{"compound": "amorphous In-Ga mixed oxide with a molar In-to-Ga ratio of 2:1", "system": "O atom (bonded to 3 In and 1 Ga at 1.98 to 2.27 Å), melt-quench model no. 8, without defects", "method": "DFT (r2SCAN)", "remark": "such values missed their lab check; a learned potential made the glass", "quadrupole coupling C_Q of ¹⁷O [MHz]": 2.89, "field-gradient asymmetry η": 0.61}
{"compound": "a-InGaZnO4 at a low density of 5.24 g/cm³", "system": "Zn atom (neighbours O at 1.99, 2.00 and 2.03 Å; H at 1.73 Å; nearest metal Zn at 2.73 Å; 1.73 Å from the defect) at an O vacancy with one H 2.3 Å away (charge +1; as H on metal; the missing O was bonded to 1 In, 1 Ga and 1 Zn; the metals nearest to the vacant site are In at 2.1 Å, Zn at 2.4 Å, Ga at 3.3 Å, In at 3.5 Å and Zn at 3.7 Å)", "method": "LAK ΔSCF on r2SCAN geometries", "remark": "not checked against measurements; a learned potential made the glass; includes a lasting rearrangement of the glass; without the cell's charged background, about 0.2 eV higher per unit of positive charge", "core-level Zn 2p binding-energy shift (relative to its element's mean in the defect-free film) [eV]": 0.31}
{"compound": "Mg diffusion along the Cu(111)/Ru(0001) coincidence interface", "system": "13:12 lattice match, 16.1° rotation, strains of -2.7% and -2.7% in Ru", "method": "DFT (r2SCAN)", "remark": "this method missed its lab check; an idealized interface", "activation energy including any defect formation (along [-101]) [eV]": 1.47, "activation energy including any defect formation (along [1-21]) [eV]": 1.47, "activation energy in the easiest direction minus the bulk's [eV]": -0.31, "activation energy in the easiest direction minus the bulk's, plus the segregation energy [eV]": -0.54}
{"compound": "amorphous In-Zn oxide (In:Zn = 5:1)", "system": "O atom (bonded to 3 In and 1 Zn; 3.85 Å from the defect) at an O vacancy (charge +2; the missing O was bonded to 2 In and 1 Zn; nearest metals Zn at 2.3 Å, In at 2.3 Å, In at 2.5 Å, Zn at 3.0 Å and Zn at 3.1 Å)", "method": "DFT (r2SCAN)", "remark": "not checked against measurements; a learned potential made the glass; without the cell's charged background, about 0.2 eV higher per unit of positive charge; with the core hole its sign may differ", "initial-state O 1s binding-energy shift (relative to its element's mean in the defect-free film) [eV]": 0.08, "initial-state O 1s binding-energy shift (relative to the same atom without the defect) [eV]": 0.03}
{"compound": "2H-MoS2", "space_group": "P63/mmc", "system": "Ti on Mo's site next to a vacancy of S, 2H polytype, at the measured lattice, charge 0", "method": "DFT (r2SCAN)", "remark": "the ground state's spin is unsure", "Bader charge of Mo (mean over 2 atoms 4.0 Å from the defect's centre) [e]": 1.23, "Bader charge of S (mean over 2 atoms 4.1 Å from the defect's centre) [e]": -0.64}
{"compound": "Au", "space_group": "Fm-3m", "system": "Y migration by the vacancy mechanism, on Au's site, paired with a vacancy of Au", "method": "DFT (r2SCAN)", "remark": "not checked against measurements", "migration barrier (in all three dimensions) [eV]": 0.56, "top of the highest hop in which the guest moves (above the lowest guest-vacancy pair) [eV]": 0.56, "solute-vacancy binding energy (positive if they attract) [eV]": 0.03}
{"compound": "Zn5 adsorbed on single-layer 1T-HfS2", "system": "most favorable lying-down configuration", "method": "r2SCAN+rVV10", "shortest Zn-Zn distance within the cluster [Å]": 2.41, "shortest distance to a surface S atom [Å]": 2.44, "net Bader charge on the cluster [e]": 1.44, "net Hirshfeld spin moment on the cluster [μB]": 0.0, "adhesion energy against the free cluster frozen in this shape (positive if bound) [eV]": 3.87}
{"compound": "sapphire (Al2O3)", "system": "Ca-on-Al substitution next to an Al vacancy (Ca_Al–V_Al), charge -3, spin 1/2, about C1 symmetry, nucleus: O with 3 Al at 1.79 to 1.91 Å, 2.2 Å from the atom with the most spin", "method": "DD-PBE0 on HSE06 geometries", "isotropic ¹⁷O hyperfine coupling a [MHz]": -65.7, "axial ¹⁷O hyperfine coupling b (A∥ = a + 2b) [MHz]": -37.0, "quadrupole coupling eQVzz/h of ¹⁷O [MHz]": 5.69, "net spin on the atom (in its Voronoi cell) [electrons]": 0.217}
{"compound": "amorphous 1:2:1 indium-gallium-zinc oxide", "system": "Zn atom (bonded to 4 O; 3.87 Å from the defect) at interstitial H (charge -1; as a hydroxyl; nearest metals Ga at 2.2 Å, Zn at 2.4 Å, Zn at 2.5 Å, Ga at 2.5 Å and Zn at 2.6 Å)", "method": "DFT (r2SCAN)", "remark": "such values missed their lab check; a learned potential made the glass; metals trap two of the electrons, and in HSE06 such forms are almost never as stable as charge +1; includes a lasting rearrangement of the glass", "quadrupole coupling C_Q of ⁶⁷Zn [MHz]": 16.4, "field-gradient asymmetry η": 0.69}
{"compound": "LiF(2 1 0)", "space_group": "Fm-3m", "system": "Li atom 0.11 Å beneath the outermost atom of a relaxed 1×1 slab, Li–F-terminated on both sides, thickness 16.1 Å, interlayer spacing 0.89 Å at the cleavage plane", "method": "DFT (r2SCAN)", "outward displacement from the bulk site [Å]": -0.09, "lateral displacement from the bulk site [Å]": 0.17, "Bader charge [e]": 0.92, "shortest Li-F distance [Å]": 1.834}
{"compound": "w-AlN", "system": "B-on-Al substitution next to an Y-on-Al substitution (B_Al–Y_Al), charge 0, atom: B with 3 N at 1.47 to 1.55 Å, part of the defect", "method": "r2SCAN ΔSCF", "remark": "such values missed their lab check, which had only other elements", "core-level B 1s binding-energy shift (relative to B on Al's site at charge 0) [eV]": -0.20, "initial-state part of the B 1s shift (relative to B on Al's site at charge 0) [eV]": -0.34, "final-state (screening) part of the B 1s shift (relative to B on Al's site at charge 0) [eV]": 0.14}
{"compound": "loss of one H atom from adsorbed CH3CH2OH to the Ru(0001) surface, leaving CH3CHOH* and H*, at a CH3 precoverage of 5.9 per nm²", "system": "periodic surface cell of 1.02 square nanometres", "method": "optB88-vdW//rev-vdW-DF2", "remark": "not checked against measurements", "reaction energy (each species adsorbed separately) [eV]": 0.00}
{"compound": "N vacancy with added 2 F near the interface of pseudomorphic Al0.25Ga0.75N on GaN(0001)", "system": "1.0 Å into the Al0.25Ga0.75N from interface 1, the Ga face, (0001), of GaN against Al0.25Ga0.75N", "method": "hybrid DFT (HSE06)", "remark": "one site in one model; shallow levels aren't counted", "stable charge across the gap of GaN [e]": 1}
{"compound": "free monolayer of h-BN", "system": "recoil ejection of B from the surface, kick 25° from the outward normal at a random open azimuth to the B atom, which has 3 B-N bonds to the surface and is outermost, 4.06 nm² cell at 0 K", "method": "r2SCAN molecular dynamics", "remark": "from the kinematics of one elastic head-on hit from behind, so not a sputtering threshold", "minimum He ion energy to give the threshold recoil [eV]": 26.2, "minimum Ne ion energy to give the threshold recoil [eV]": 22.7, "minimum Ar ion energy to give the threshold recoil [eV]": 30.8, "minimum Kr ion energy to give the threshold recoil [eV]": 51.0, "minimum Xe ion energy to give the threshold recoil [eV]": 73.5, "minimum electron energy to give the threshold recoil [keV]": 93.3}
{"compound": "ferroelectric orthorhombic HfO2", "system": "C-on-O substitution (C_O), O site surrounded by 4 Hf atoms averaging 2.18 Å away, m_tot(q = +5) = 1 μB, m_tot(q = +4) = 0 μB", "method": "HISS", "remark": "it has rearranged away from the named sites; one charge is never the lowest (negative U); an unsure charge correction; a lower structure may be missing; this method missed its lab check", "transition level above valence band (+5/+4) [eV]": 2.17, "transition level below conduction band (+5/+4) [eV]": 4.80}
{"compound": "capacitor stack at 0 V (film: wurtzite Al0.67Sc0.33N (0001), both electrodes: Ru (0001))", "system": "8 cation planes thick, ordered alloy with zigzag chains of the rarer cation, hcp Ru strained to fit the film, abrupt single-domain model, with 1/3 N added for each outermost cation at its top interface", "method": "RPBE on r2SCAN+rVV10 geometries", "remark": "not checked against measurements; such voltages were far off in lab checks, mostly with the wrong sign", "built-in voltage (top electron barrier minus bottom, at zero displacement field) [V]": 0.37}